PBE gives the (110) face of magnesium oxide (MgO) (t_film = 12.0 Å) an average nearest-neighbour interatomic distance of 2.067 Å, a geometric slab thickness excluding atomic radii of 10.43 Å and a separation of the closest pair of atoms of 2.019 Å.